Calculated properties

compound; symmetry; system; functional; remark; defect formation energy at mid-gap [eV]
half-Heusler PtTbSb; -; Sn dopant on a Sb site, in the growth that favours it most; r2SCAN with HSE06 band edges; -; -0.42
CuMg2GaSe4; I-42m; Al on Mg's site, in the growth that favours it most; r2SCAN with HSE06 band edges; further charges may be stable; 0.09
ZnSe2O5; Pbcn; S on O's site, site 4c at 0 0.43 0.25, in equilibrium with the phases into which the crystal would decompose; r2SCAN with HSE06 band edges; further charges may be stable; 3.87
Ba3Te2O9; P63/mmc; Sb on Te's site, in the growth that favours it most; r2SCAN with HSE06 band edges; further charges may be stable; 0.88
stannite-type InZn2CuS4; -; Cu antisite on the Zn site, in the growth that favours it most; r2SCAN with HSE06 band edges; -; 0.09
RbDyS2; R-3m; S vacancy, in the growth that favours it most; r2SCAN+rVV10 with HSE06 band edges; further charges may be stable; -0.06
defect chalcopyrite CdAl2Te4; I-4; Mg on Al's site, site 2c at 0 0.5 0.25, in the growth that favours it most; r2SCAN+rVV10 with HSE06 band edges; further charges may be stable; 0.14
SrCaMgSbAs; Cmc21; Al on Mg's site, in the growth that favours it most; r2SCAN+rVV10 with HSE06 band edges; -; 0.44
Lu2BaO4; Pnma; Ce dopant on a Lu site, site 4c at 0.07 0.25 0.39, in the growth that favours it most; r2SCAN with HSE06 band edges; further charges may be stable; -0.66
Li3SbO4; P2/c; Li antisite on the Sb site, in the growth that favours it most; r2SCAN with HSE06 band edges; -; 3.54
Al3GaSb4; P-43m; Si dopant on an Al site, in the growth that favours it most; r2SCAN+rVV10 with HSE06 band edges; -; 0.62
In2Cu2Se3S; C2; Mg dopant on a Cu site, in the growth that favours it most; r2SCAN with HSE06 band edges; further charges may be stable; 0.22
Nb2ZnBa3O9; P-3m1; Al dopant on a Zn site, in the growth that favours it most; r2SCAN with HSE06 band edges; further charges may be stable; -1.28
Sr5Mo2N7; P-1; interstitial H, in the growth that favours it most; r2SCAN with HSE06 band edges; -; 0.97
MgSe2O5; Pbcn; Pm dopant on a Mg site, in the growth that favours it most; r2SCAN with HSE06 band edges; further charges may be stable; 1.72
SmLi3Sb2; P-3m1; Li vacancy, site 1a at 0 0 0, in the growth that favours it most; r2SCAN with HSE06 band edges; -; -0.09
Ba3SiO5; I4/mcm; N dopant on an O site, site 16l at 0.13 0.63 0.34, in the growth that favours it most; r2SCAN with HSE06 band edges; -; 0.68
TiGeO4; Cmmm; Sb dopant on a Ge site, in the growth that favours it most; r2SCAN with HSE06 band edges; further charges may be stable; -0.98
HgAg2SiSe2S2; Fmm2; S vacancy, in the growth that favours it most; r2SCAN with HSE06 band edges; further charges may be stable; 1.52
W2InCuO8; C2/c; F dopant on an O site, site 8f at 0.13 0.32 0.1, in the growth that favours it most; r2SCAN with HSE06 band edges; -; 1.21
PrNaO2; I41/amd; Pr antisite on the Na site, in the growth that favours it most; r2SCAN with HSE06 band edges; further charges may be stable; -1.12
ZrY2CaO6; R3; Y vacancy, site 3a at 0 0 0.72, in the growth that favours it most; r2SCAN with HSE06 band edges; -; 1.12
PdBaS2; Cmcm; La dopant on a Ba site, in the growth that favours it most; r2SCAN+rVV10 with HSE06 band edges; further charges may be stable; 0.39
příbramite (CuSbSe2); -; Se antisite on the Sb site, in the growth that favours it most; r2SCAN+rVV10 with HSE06 band edges; -; 1.32
KCa4B3O9; Ama2; N dopant on an O site, site 8c at 0.03 0.4 0.29, in the growth that favours it most; r2SCAN with HSE06 band edges; -; 1.51
Mg2SnSiAs4; I-4; Li on Mg's site, site 2c at 0 0.5 0.25, in the growth that favours it most; r2SCAN+rVV10 with HSE06 band edges; -; 0.37
RhBiSe; P213; P dopant on a Se site, in the growth that favours it most; r2SCAN with HSE06 band edges; -; 1.10
Ge4SeS3; P-1; N dopant on a S site, site 2i at 0.21 0.69 0.15, in the growth that favours it most; r2SCAN+rVV10 with HSE06 band edges; further charges may be stable; 1.72
27R-SiC; R3m; Si vacancy, site 3a at 0 0 0.44, in the growth that favours it most; r2SCAN with HSE06 band edges; -; 5.84
chalcopyrite SnBeAs2; -; O dopant on an As site, in the growth that favours it most; r2SCAN with HSE06 band edges; -; 3.24
CdRbCl3; Pnma; Li dopant on a Cd site, in the growth that favours it most; r2SCAN+rVV10 with HSE06 band edges; -; 0.32
matlockite-type NdOCl; -; F dopant on an O site, in the growth that favours it most; r2SCAN with HSE06 band edges; -; -1.76